Computed values

Formula; Case; Method; Remark; Fermi-contact term A_iso for B-11, atom of highest spin density, q = +3 [MHz]
H-containing B_C complex near the SiO₂/4H-SiC(112̄0) interface; 2.2 Å into the 4H-SiC from interface 1; HSE; "one site in one model; the passivant doesn't stay bonded at the defect; its depth differs with its charge; this method missed its lab check"; 42.0